Computed values

β-Si$_{3}$N$_{4}$(0001) with surface group densities of 6.0 nm⁻² for NH$_{2}$ and 6.0 nm⁻² for NH, etch step (*N)2ZrF2 + HF(g) → (*N)ZrF3 + *NH (HF breaking the Zr-N back bond; once the site has reacted with 1 HF; Zr in place of the reacting Si atom; the site also has a dative bond to *NH; the site also has a dative bond to *NH2), cell area 1.50 nm² by r²SCAN+rVV10 (remark: the saddle covers only a later part of the step; the saddle may be that of another motion) -> zero-point correction to the activation barrier (from the start of the path) -0.02 eV, zero-point correction to the barrier measured from the separated reactants 0.09 eV
α-cristobalite SiO$_{2}$(101) at a hydroxyl coverage of 4.9 nm⁻² (one OH per silanol Si), reaction O-H* + SiMe2Cl2 → O-SiMe2Cl* + HCl (first ligand exchange), cell area 1.63 nm² by r²SCAN+rVV10 -> ZPE(TS) − ZPE(adsorbed reactants) 0.00 eV, zero-point vibrational energy (ZPVE) correction to the transition state energy with respect to the isolated reactants 0.03 eV, ΔZPE_ads (pre-reaction state) 0.03 eV, ΔZPVE from isolated reactants to isolated products -0.10 eV
germanium (100) surface in the 2×1 reconstruction with one fluorine atom at each end of every dimer, etch step (*Ge)2(*GeF)GeF + H2O(g) → (*Ge)2(*GeF)Ge(OH) + HF(g) (H2O replacing F), cell area 1.28 nm² by r²SCAN+rVV10 -> change in zero-point energy from the adsorbed reactant to the transition state -0.01 eV, zero-point correction to the barrier measured from the separated reactants 0.07 eV, vibrational zero-point correction to ΔE$_{ads}$ of the unreacted molecule 0.08 eV, zero-point correction ΔE$_{ZPE}$ to the energy of reaction from isolated reactants to isolated products -0.02 eV